{"compound": "YBiO4", "space_group": "I41/a", "method": "DFT-HSE06", "theoretical band-gap energy [eV]": 2.47}
{"compound": "CrW2Se2S4", "space_group": "R3m", "method": "r2SCAN+rVV10 shifted to the HSE06 gap", "theoretical absorption onset energy minus bandgap [eV]": 0.71, "photon energy hν at the 10 per micron onset of direct absorption [eV]": 0.83, "α_direct at λ = 589 nm [per μm]": 14, "ideal solar cell efficiency for a 0.5 μm thick absorber with direct absorption only [%]": 0.1}
{"compound": "AgScS2", "space_group": "P3m1", "method": "r2SCAN shifted to the HSE06 gap", "long-wavelength refractive index": 2.60, "high-frequency dielectric constant": 6.75, "optical constant n at 589 nm": 2.81, "birefringence in the long-wavelength limit": 0.085, "birefringence value (Δn) at λ = 589 nm": 0.119, "V_d": 8.5}
{"compound": "Cu3CoF8", "space_group": "P1", "method": "r2SCAN+U", "mean atomic volume [Å3/atom]": 13.0}
{"compound": "C16H14N4NiO6S4", "space_group": "P-1", "method": "r2SCAN+rVV10", "conduction-band density-of-states effective mass [m_0]": 3.9, "conduction band effective density of states N_c at 300 K [cm^-3]": 1.9e+20, "energy separation to the next conduction band [eV]": 0.21, "hole mass [m_0]": 20, "effective hole mass for density of states calculations [m_0]": 9.2, "hole effective density of states (Nv) at 300 K [cm^-3]": 7e+20}
{"compound": "Y4Ni2Ru", "space_group": "C2/m", "method": "DFT-r2SCAN", "modulus of the ruthenium nuclear quadrupole coupling e²Qq/h [MHz]": 88.0, "highest ν_NQR(Ru) [MHz]": 24.0}
{"compound": "C11H14ClNO3S", "space_group": "P-1", "method": "r2SCAN+rVV10", "nearest-neighbour H–N distance [Å]": 1.02, "nearest-neighbour C–H distance [Å]": 1.08, "nearest-neighbour C–O distance [Å]": 1.22, "distance between nearest carbon atoms [Å]": 1.39, "nearest-neighbour O–S distance [Å]": 1.43, "nearest-neighbour C–Cl distance [Å]": 1.73}
{"compound": "Ba2Ag4In3Ga", "space_group": "P-4m2", "method": "DFT-r2SCAN", "Fermi-level DOS projected onto Ba 5d orbitals (per eV per Ba atom)": 0.80, "Fermi-level DOS projected onto Ag 4d orbitals (per eV per Ag atom)": 0.070, "Fermi-level DOS projected onto In 5s orbitals (per eV per In atom)": 0.056, "Fermi-level DOS projected onto In 5p orbitals (per eV per In atom)": 0.98, "Fermi-level DOS projected onto Ga 4s orbitals (per eV per Ga atom)": 0.056, "Fermi-level DOS projected onto Ga 4p orbitals (per eV per Ga atom)": 0.82}
{"compound": "RbCuNpS3", "space_group": "Cmcm", "method": "DFT-r2SCAN", "average Bader volume of Rb [Å^3]": 27.8, "average Bader volume of Cu [Å^3]": 13.4, "average Bader volume of Np [Å^3]": 18.9, "average Bader volume of S [Å^3]": 30.0}
{"compound": "SrMg2Au2Ga2", "space_group": "R-3m", "method": "DFT-r2SCAN", "avg. Bader charge (Sr) [e]": 1.42, "avg. Bader charge (Mg) [e]": 1.55, "avg. Bader charge (Au) [e]": -2.09, "avg. Bader charge (Ga) [e]": -0.17}
{"compound": "Sc2MgCu2Au2Al", "space_group": "P-4m2", "method": "DFT-r2SCAN", "density of states at the Fermi level [per eV per atom]": 0.49}
{"compound": "Ba4CaInAl5", "space_group": "P-6m2", "method": "DFT-r2SCAN", "theoretical band-gap energy [eV]": 0.00}
{"compound": "CaIrZnAl", "space_group": "Cmc21", "method": "DFT-r2SCAN", "ω_p [eV]": 4.26, "v_F,rms [×10⁵ m/s]": 5.21, "product of electrical resistivity ρ and carrier mean free path λ [×10⁻¹⁶ Ω m²]": 16.4, "lowest free-carrier plasma energy [eV]": 1.93, "plasma frequency along the direction where it is highest [eV]": 5.20, "product of resistivity and electron mean free path along the most favourable axis [×10⁻¹⁶ Ω m²]": 11.0}
{"compound": "SrMgCu2Zn", "space_group": "Imm2", "method": "DFT-r2SCAN", "ω_p [eV]": 5.47, "v_F,rms [×10⁵ m/s]": 6.96, "product of electrical resistivity ρ and carrier mean free path λ [×10⁻¹⁶ Ω m²]": 12.6, "lowest free-carrier plasma energy [eV]": 5.41, "plasma frequency along the direction where it is highest [eV]": 5.59, "product of resistivity and electron mean free path along the most favourable axis [×10⁻¹⁶ Ω m²]": 11.6}
{"compound": "Gd2GeBr2", "space_group": "P-3m1", "method": "r2SCAN+rVV10", "hole effective mass in the ab plane [m_0]": 1.0, "hole effective mass along [001] [m_0]": 23}
{"compound": "Mg5Pd2Pt", "space_group": "Pbam", "method": "DFT-r2SCAN", "ΔE_f [eV/atom]": -0.62}